Simulation summary

[r²SCAN] Ba4Cr2TaS9 [P321]: energy separation between the spin-up and spin-down valence band maxima = 1.36 eV, E_CBM(opposite spin) − E_CBM = 0.04 eV
[HSE06] KErTe2 [R-3m, #166] (remark: 4f levels left out): computed E_g (direct) = 3.08 eV, computed band-gap energy (incl. SOC) = 1.64 eV, computed lowest direct energy gap with spin–orbit effects = 2.68 eV
[r²SCAN] Ir2CuSi [Fm-3m]: absorptive part of the interband relative permittivity at 0.5 eV = 15, absorptive part of the interband relative permittivity at 0.75 eV = 16, absorptive part of the interband relative permittivity at 1 eV = 14, absorptive part of the interband relative permittivity at 1.25 eV = 15, absorptive part of the interband relative permittivity at 1.5 eV = 20, absorptive part of the interband relative permittivity at 2 eV = 17
[r²SCAN] Sr4RuO6 [R-3c, #167]: Pugh ratio (K/G) = 1.90, longitudinal sound velocity v_L = 5.68 km/s, transverse speed of sound = 3.16 km/s, average speed of sound = 3.52 km/s, θ_D = 427 K, minimum lattice thermal conductivity = 1.1 W/mK
[r²SCAN] La3AuAl3Sn2 [P-62m]: Re ε_r at 633 nm wavelength = -0.53, imaginary permittivity ε″ at 633 nm = 27
[r²SCAN] Sc2RhZn [Pmma, #51]: formation energy = -0.7 eV per atom
[r²SCAN] Ni2SiP [Pmmn, #59]: nearest-neighbour bond length d(Ni–P) = 2.28 Å, nearest-neighbour bond length d(Ni–Si) = 2.36 Å
[r2SCAN+U] BaFePoO6 [C2, #5]: mean net atomic charge of Ba from Bader analysis = 1.71 e, mean net atomic charge of Fe from Bader analysis = 1.97 e, mean net atomic charge of Po from Bader analysis = 2.97 e, mean net atomic charge of O from Bader analysis = -1.11 e